DFT results

formula & method & remark & Ru–V pair migration energy (Ir sites) [eV] \\
\hline
Ru lattice diffusion in face-centred cubic Ir & RPBE & the same calculation in r2SCAN missed its lab check; not relaxed in its magnetic state & 2.68 \\